Calculated properties

With DFT-PBEsol, we obtain for the band of the symmetric Hf-O stretch of O bonded to two Hf (mixed with the skeletal bend at Hf bonded to three Cl and two O; one mode per cell) at the reacting site after the step Hf-O-H* + HfCl4 → Hf-O-HfCl3* + HCl (earlier: HfCl4 binds at O-H and loses Cl as HCl, then H2O replaces the grafted group's Cl with OH, releasing HCl (three times)) on (101)-oriented alpha-cristobalite SiO2 with 4.9 Q3 Si-OH surface sites per nm² (cell area 1.6 nm²) (remark: not checked against measurements; the product may have lower forms; less sure, as it couples to atoms that were held; rough, from few k-points) an infrared band strength per cell, summed over the two in-plane axes of 21 km/mol.
Calculations on the band of the rock of CH3 bonded to Si (mixed with the bend of NH bonded to two Si; the 3rd highest in wavenumber of 3 such; 2 modes per cell) at the reacting site after the step N-H* + SiMe3Cl → N-SiMe3* + HCl on NH2/NH-terminated β-Si3N4(0001) (6.0 NH2 nm⁻², 6.0 NH nm⁻²) (cell area 1.5 nm²) with r²SCAN+rVV10 (remark: not checked against measurements; the product may have lower forms; less sure, as it couples to atoms that were held) yield an integrated IR absorption intensity per cell, polarised along the surface normal of 0.5 km/mol.
With r²SCAN+rVV10, we obtain for the band of the antisymmetric deformation of GeH3 bonded to Ge (2 modes per cell) at the reacting site before the step GeH3* → GeH* + H2(g) (at the two atoms of one dimer (Ge-GeH3 and Ge-H)) on otherwise H-covered Si(001)-2×1 (2.4 nm² cell) (remark: not checked against measurements; this method's intensities are noisy on Si and Ge, and weak ones by twofold or more) an integrated IR absorption intensity per cell, polarised along the surface normal of 1.7 km/mol.
With DFT-PBEsol, we obtain for the band of the O-C stretch of C bonded to Mo and O (the lower in wavenumber of 2 such; one mode per cell) at the reacting site after the step Mo(CO)6 → Mo(CO)5* + CO on hydroxylated m-HfO2(-111) (2.3 terminal OH and 2.3 μ-OH per nm²) (cell area 1.3 nm²) (remark: not checked against measurements; the product may have lower forms; rough, from few k-points) an infrared band strength per cell, summed over the two in-plane axes of 2600 km/mol.